Calculated properties

DD-r2SCANH with spin-orbit coupling run on tetragonal ZnAl₂SiAs₄ in I-42m finished: DD-r2SCANH minimum direct gap minus fundamental gap = 0.00 eV
r²SCAN run on orthorhombic tin dioxide (SnO₂) in Pbcn finished: maximum acousto-optic figure of merit M_2 for longitudinal waves = 3.90 10⁻¹⁵ s³/kg, maximum n⁷p²/(ρv) for Brillouin scattering = 165.7 10⁻⁹ m² s/kg, pressure coefficient of the mean refractive index = -4.89 10⁻³ per GPa, max. stress optical coefficient (SOC) = 5.62 per TPa
r²SCAN run on orthorhombic Fe₂Pd in Cmcm finished: calculated energy band gap = 0.00 eV
Boltzmann equation in PET-MAD, on a structure that the potential relaxed and DFT didn't run on orthorhombic KCaVO₄ in Pna2₁, temperature: 300 finished: mean ratio of phonon linewidth to phonon frequency at 300 K from the Boltzmann equation with MLIP force constants = 12.05 %
HSE06 run on cubic NaCu₃TiSe₄ in P-43m finished: HSE06 frequency of the strongest IR mode = 361 1/cm, integrated molar absorption coefficient of the strongest IR line at the HSE06 level = 525 km/mol per formula unit, total IR intensity per unit volume (HSE06) = 4.16 km/mol per Å³, fraction of the total IR intensity in the strongest line (HSE06) = 61 %, highest zone-centre vibrational wavenumber from HSE06, excluding the LO shift = 361 1/cm
r²SCAN run on tetragonal Zn₂GeSiP₄ in I-4 finished: largest eigenvalue of κ_lat (r2SCAN, phonon BTE, T = 300 K) = 31.26 W/(m K)
r²SCAN run on LaSiAsPH in Pca21 finished: net spin moment = 0.00 μB per atom
r²SCAN run on In3SiS4 in I-43m finished: transport spin polarization (negative if minority spins dominate) = 0.00 %, ħω_p (minimum over directions) = 2.55 eV, maximum plasma frequency over all directions = 2.55 eV, resistivity scaling figure of merit ρ_0 × λ = 31.3 10⁻¹⁶ Ω m², ρ_0λ along the optimal transport axis = 31.3 10⁻¹⁶ Ω m², highest ρλ among the transport axes = 31.3 10⁻¹⁶ Ω m²